First-principles data

- YZr$_{2}$ (space group Cmcm, #63): DFT-r2SCAN CIELAB lightness L* 82, a* coordinate in CIELAB color space -1, yellowness (b*) 2, C* value in CIELAB color space 3
- HfNi$_{4}$Ga$_{3}$ (space group P4/mmm, #123): DFT-r2SCAN CIELAB lightness L* 74, a* coordinate in CIELAB color space -3, yellowness (b*) 1, C* value in CIELAB color space 3
- Sc$_{5}$FeCu$_{4}$ (space group P4/mmm, #123): DFT-r2SCAN CIELAB lightness L* 69, a* coordinate in CIELAB color space 3, yellowness (b*) 7, C* value in CIELAB color space 7
- NiCoPdS$_{4}$ (space group Imma, #74): DFT-r2SCAN CIELAB lightness L* 76, a* coordinate in CIELAB color space -2, yellowness (b*) 3, C* value in CIELAB color space 3
- Mg$_{5}$NiAg$_{6}$ (space group Immm, #71): DFT-r2SCAN CIELAB lightness L* 87, a* coordinate in CIELAB color space 6, yellowness (b*) -1, C* value in CIELAB color space 6
- ThCr2Si2-type SrCo$_{2}$P$_{2}$: DFT-r2SCAN CIELAB lightness L* 70, a* coordinate in CIELAB color space -2, yellowness (b*) 7, C* value in CIELAB color space 7
- ZrNbC$_{2}$ (space group R$\bar{3}$m, #166): DFT-r2SCAN CIELAB lightness L* 62, a* coordinate in CIELAB color space 1, yellowness (b*) -12, C* value in CIELAB color space 12
- ZrRhCu$_{2}$ (space group I4/mmm, #139): DFT-r2SCAN CIELAB lightness L* 78, a* coordinate in CIELAB color space -2, yellowness (b*) -3, C* value in CIELAB color space 4
- NiCu2Au2 (space group C2/m): DFT-r2SCAN CIELAB lightness L* 83, a* coordinate in CIELAB color space 0.00, yellowness (b*) 6, C* value in CIELAB color space 6
- V$_{2}$Co$_{3}$B$_{2}$ (space group Cmmm, #65): DFT-r2SCAN CIELAB lightness L* 81, a* coordinate in CIELAB color space -1, yellowness (b*) 0.00, C* value in CIELAB color space 1
- ScZr$_{2}$Ga$_{2}$ (space group P4/mbm, #127): DFT-r2SCAN CIELAB lightness L* 72, a* coordinate in CIELAB color space 7, yellowness (b*) 5, C* value in CIELAB color space 8
- LuRu$_{4}$B$_{4}$ (space group I4$_{1}$/acd, #142): DFT-r2SCAN CIELAB lightness L* 79, a* coordinate in CIELAB color space -1, yellowness (b*) 3, C* value in CIELAB color space 3
- Mg$_{2}$Pt$_{5}$ZnSi$_{2}$ (space group P4/mbm, #127): DFT-r2SCAN CIELAB lightness L* 80, a* coordinate in CIELAB color space -2, yellowness (b*) 3, C* value in CIELAB color space 4
- LiRhPtGa (space group F$\bar{4}$3m, #216): DFT-r2SCAN CIELAB lightness L* 80, a* coordinate in CIELAB color space 1, yellowness (b*) 2, C* value in CIELAB color space 2
- Ca2Rh4ZnSb3 (space group P-4m2): DFT-r2SCAN CIELAB lightness L* 78, a* coordinate in CIELAB color space 0.00, yellowness (b*) 5, C* value in CIELAB color space 5
- CeNi4Si (space group Cmmm): DFT-r2SCAN CIELAB lightness L* 82, a* coordinate in CIELAB color space 1, yellowness (b*) 7, C* value in CIELAB color space 7
- CaNiSi (space group C2/m, #12): DFT-r2SCAN CIELAB lightness L* 75, a* coordinate in CIELAB color space 2, yellowness (b*) 8, C* value in CIELAB color space 8
- Ti3ZnO (space group Cmcm): DFT-r2SCAN CIELAB lightness L* 78, a* coordinate in CIELAB color space 0.00, yellowness (b*) 2, C* value in CIELAB color space 2
- Ca$_{2}$Pd$_{6}$Sn (space group C2/m, #12): DFT-r2SCAN CIELAB lightness L* 80, a* coordinate in CIELAB color space -1, yellowness (b*) 4, C* value in CIELAB color space 4
- NbRhAs (space group Pnma, #62): DFT-r2SCAN CIELAB lightness L* 77, a* coordinate in CIELAB color space 1, yellowness (b*) 1, C* value in CIELAB color space 1
- CaNiAg (space group Imma, #74): DFT-r2SCAN CIELAB lightness L* 82, a* coordinate in CIELAB color space -1, yellowness (b*) -1, C* value in CIELAB color space 1
- YNiCu$_{3}$ (space group Cmcm, #63): DFT-r2SCAN CIELAB lightness L* 79, a* coordinate in CIELAB color space 1, yellowness (b*) 3, C* value in CIELAB color space 3
- Ba$_{2}$Zn$_{3}$Ga$_{4}$Al (space group P$\bar{4}$m2, #115): DFT-r2SCAN CIELAB lightness L* 78, a* coordinate in CIELAB color space 2, yellowness (b*) -2, C* value in CIELAB color space 2
- Zn$_{7}$Ga$_{12}$Al (space group R$\bar{3}$, #148): DFT-r2SCAN CIELAB lightness L* 94, a* coordinate in CIELAB color space 0.00, yellowness (b*) -1, C* value in CIELAB color space 1